Simulation summary

| Formula | Symmetry | System | Theory | Remark | Result |
|---|---|---|---|---|---|
| CoAl3 | Pm-3m | +3% uniaxial strain along [111] | PBEsol | - | lattice constant a 3.778 Å; volumetric mass density 4.312 g/cm³; mean NN distance 2.637 Å; d_min(Co–first shell) 2.637 Å; distance from Co to its farthest first-shell neighbor 2.705 Å |
| In₂GaAlSe₆ | R3 | - | PBE+D2 | doubtful | N(E) within ~0.2 eV of E_F 0.019 states/eV per atom |
| Rb5NaSe3 | P-62m | - | PBE | without LO-TO splitting | top zone-centre optical mode 221 cm-1 |
| Ga₃P₂N | Cc | uniaxial strain ε = +2% along [100] | PBEsol | - | distance from N to its farthest first-shell neighbor 2.034 Å; mean ε_trans -0.461 % |